{"formula": "AgHg3Li12 intermetallic", "sg": "Pm-3m, #221", "xc": "PBE+D3", "remark": "doubtful: it includes the strain energy of another functional's geometry", "energy of mixing from HgLi3 and AgLi3 in the Fm-3m structure [meV/atom]": 1.149}